Computed values

[r2SCAN shifted to the HSE06 gap] LiNbO₃ (lithium niobate) [C2/c, no. 15]: direct absorption onset at α = 1 μm⁻¹ = 5.25 eV, theoretical excess of the optical onset over the energy gap = 0.08 eV, direct absorption onset at α = 10 μm⁻¹ = 5.52 eV, linear absorption coefficient (direct transitions, 589 nm) = 0.00 per μm, ideal solar cell efficiency η (thickness L = 0.5 μm, direct absorption) = 0.0 %